Simulation summary

## reactant complex of the gas-phase protolysis Ni(Me-amd)2 + N2H4 → Ni(Me-amd)(NH2NH) + HMe-amd, singlet; HMe-amd: N,N'-dimethylacetamidine, Me-amd: N,N'-dimethylacetamidinate
ωB97X-D3(BJ) results
Ni-N distance (bond that the reaction breaks): 1.90 Å
Ni-N Mayer bond order (bond that the reaction breaks): 0.64
H-N distance (bond that the reaction breaks): 1.05 Å
H-N Mayer bond order (bond that the reaction breaks): 0.87
Ni-N distance (bond that the reaction forms): 1.93 Å
Ni-N Mayer bond order (bond that the reaction forms): 0.64